Cs2FH4In in P4/mmm
functional: HSE06
calculated direct gap E_g,dir: 2.476 eV
median energy of optical transitions: 9.062 eV

C4H4Cl2HgN2O in P21/c, at 1.5 GPa
functional: HSE06+D3
effective mass of electrons: 1.78 m_e

K3TaSeTe3 in Cmc21, Cm order with 39% unlike pairs
functional: SevenNet-0 (machine-learned potential)
highest Γ-point phonon frequency of the simulation cell: 248.1 cm-1
energy relative to the R3m ordering: 0.478 meV per atom

Ca2N (calcium subnitride) in R-3m
functional: rev-vdW-DF2
formation energy per atom: -0.90 eV atom⁻¹

MgNiPt2 in P4/mmm, no spin
functional: LDA
density of states within about 0.4 eV of the Fermi energy: 0.973 states/eV per atom

Al5InP3Sb3 in P3m1
functional: PBEsol
calculated electronic band gap: 0.00 eV

Ti5Ir in C2/m
functional: LDA (VWN)
density of states within about 0.2 eV of the Fermi energy: 1.475 states/eV per atom

MgMn2S2Se4Zn3 in Cm
functional: HSE06
calculated electronic band gap: 2.19 eV

CdF6Na2Zn in Fm-3m
functional: HSE06
calculated direct gap E_g,dir: 4.889 eV

Ba2InGaO5 in Cm, +1% biaxial strain in the (001) plane, other dimensions held
functional: LDA
hole effective mass m_h* harmonically averaged over directions: 3.362 m_e

Co2PtSc in P4/mmm
functional: SevenNet-0 (machine-learned potential)
remark: doubtful: it relaxed to a cell whose proportions differ from the given one's by over 8%
lowest optical-branch frequency at the BZ center (negative for an imaginary mode): 63.22 cm-1

CdMn3O4 in R-3m
functional: HISS
calculated electronic band gap: 3.44 eV

MoW5Ir4Ni2 in Cm, -1.2% biaxial strain in the (001) plane
functional: r²SCAN
maximum first-shell Ni–neighbour separation r_max: 2.802 Å
relative change in the (001) interplanar spacing: 1.366 %

Pb2SSe in P4mm
functional: rev-vdW-DF2
remark: doubtful: the gap is so narrow that the bands may be inverted
hole effective mass m_h* harmonically averaged over directions: 0.137 m_e

Sr2MgHgAs4 in I-4m2
functional: r²SCAN+rVV10
density of states within about 0.2 eV of the Fermi energy: 0.149 states/eV per atom

post-perovskite magnesium metagermanate, at 2 GPa
functional: HSE06
maximum first-shell O–neighbour separation r_max: 2.023 Å
(V − V_0)/V_0: -1.030 %

Nb2NiPt in P2/m, +0.75% biaxial strain in the (001) plane
functional: r²SCAN
calculated electronic band gap: 0.00 eV

Cs2S2Se in Cmc21, -1% uniaxial strain along [001]
functional: SevenNet-0 (machine-learned potential)
cell volume per atom: 37.9 Å³/atom

Hf2N3Na in P-3m1
functional: PBEsol
shear modulus (VRH average): 91.62 GPa
Young's modulus E in the Hill approximation: 226.6 GPa
elastic stiffness coefficient c11: 388.6 GPa
elastic stiffness coefficient c12: 108.2 GPa
elastic stiffness coefficient c13: 40.66 GPa

HfNb2Ru6Ta3 in P4mm
functional: PBEsol
elastic stiffness coefficient c33: 326.7 GPa
elastic stiffness coefficient c44: 79.97 GPa
Poisson's ratio (Voigt–Reuss–Hill average): 0.350
longitudinal acoustic velocity (polycrystalline average): 5.166 km/s
speed of sound (shear waves, polycrystal): 2.479 km/s
elastic-constant Debye temperature T_D: 331.4 K

YPt2Sn in P63/mmc, -1.5% uniaxial strain along [1-100]
functional: PBEsol
cell volume per atom: 19.6 Å³/atom

Na2TiF6 (sodium fluorotitanate) in P-31m
functional: PBEsol
elastic stiffness coefficient c33: 80.07 GPa
elastic stiffness coefficient c44: 33.63 GPa
Poisson's ratio (Voigt–Reuss–Hill average): 0.274
longitudinal acoustic velocity (polycrystalline average): 5.233 km/s
speed of sound (shear waves, polycrystal): 2.918 km/s
elastic-constant Debye temperature T_D: 411.6 K

cotunnite HfO2 in Pnma, +1% uniaxial strain along [010]
functional: optB88-vdW
calculated direct gap E_g,dir: 3.550 eV
experiment: unstrained HfO2 (phase not stated): smallest direct gap = 5.9 eV

Br2ClCs2ISn in Pm
functional: r²SCAN
formation energy per atom: -1.51 eV atom⁻¹

C2H6N10S2 in P-1, at 6 GPa
functional: PBEsol+D3(BJ)
calculated electronic band gap: 1.49 eV

A15 V3Ge in Pm-3n, +3.38% shear strain between [001] and [110]
functional: HSE06
calculated electronic band gap: 0.00 eV
experiment: unstrained V3Ge (A15, Pm-3n): band gap = 0 eV (a metal, no gap)

tetradymite-type Bi2SeTe2 in R-3m, +4.5% uniaxial strain along [11-20], other dimensions held
functional: HSE06+D3
calculated direct gap E_g,dir: 0.546 eV
ΔE vs. the undeformed cell: 14.94 meV per atom
axial stress under uniaxial loading (tensile positive): 2.977 GPa
experiment: Bi2SeTe2 (R-3m): band gap = 0.3 eV (n-type)

MnAgIn2Te4 in I-42m
functional: HSE06
remark: doubtful: it includes the strain energy of another functional's geometry
formation energy per atom: -0.38 eV atom⁻¹

Ni3Pt3Ti2 in Pmmm, -0.5% uniaxial strain along [010]
functional: r²SCAN
cell volume per atom: 13.3 Å³/atom

GaIrTi in P63/mmc
functional: MS-B86bl
formation energy per atom: -0.74 eV atom⁻¹

C2I4O2Pt2 in C2/c, at 4 GPa
functional: rVV10
hole effective mass m_h* harmonically averaged over directions: 1.456 m_e

Ag2CuInLa4 in R-3m
functional: PET-MAD-S 1.6 (machine-learned potential)
bulk elastic modulus: 53 GPa